With HSE06, we obtain for an In-on-Sn substitution (In$_{Sn}$) in tetragonal rutile tin dioxide an off-center displacement of In (charge state +1) of 0.25 Å.